DFT results

At the rev-vdW-DF2 level, solid Cr(C10H9)2 (C10H9 has SMILES Cc1ccc2cccc[c-]12) (molecular crystal in the P21/c structure, primitive cell of 4 formula units) shows an average Cr-C bond distance of 2.162 angstrom, a closest intermolecular C···H contact of 2.61 angstrom, a nearest H–H distance between neighbouring molecules of 2.15 angstrom, a nearest C–C distance between neighbouring molecules of 3.54 angstrom and a closest intermolecular Cr···C contact of 4.29 angstrom.